According to detailed balance with unit sticking on r2SCAN+rVV10//rev-vdW-DF2, Hacac* on Mo(321) (Hacac: acetylacetone (enol)) (remark: the same calculation in rev-vdW-DF2 missed its lab check on binding energies) has a log10 of the rate constant for desorption in s⁻¹ at 200 °C of -16.2, a log10 of the rate constant for desorption in s⁻¹ at 300 °C of -10.1 and a log10 of the rate constant for desorption in s⁻¹ at 400 °C of -5.9.